Computed values

Within PBEsol, SrCaNI (space group P$\bar{3}$m1, No. 164) is found to have a shear modulus (Hill average) of 31.16 GPa, a Young's modulus (Hill average) of 77.69 GPa, an elastic constant C11 of 100.1 GPa, an elastic constant C12 of 34.63 GPa and an elastic constant C13 of 24.69 GPa.
Within r2SCAN, Pd2SO (space group Fmmm) is found to have a density of states within about 0.4 eV of the Fermi level of 0.245 states/eV per atom, a shear modulus (Hill average) of 24.69 GPa, a Young's modulus (Hill average) of 69.76 GPa, a highest zone-centre vibration of the computed cell of 483.8 cm⁻¹, an energy of mixing from PdO and PdS in the P42/mmc structure of 81.04 meV/atom and a Poisson's ratio (Hill average) of 0.413.
In the lab, unstrained LiTaO3 (R3c) shows a thermal conductivity of 4.2 W/(m K) (single crystal). LiNbO3-type LiTaO$_3$ (under uniaxial strain of -1.5% in the [0001] direction) was studied in PBEsol (remark: doubtful), where its lattice thermal conductivity along the c axis at 300 K equals 7.700 W/(m K).
CuGaSeTe (space group I2$_1$2$_1$2$_1$, No. 24) was studied in r2SCAN, where its volume equals 24.5 Å³/atom.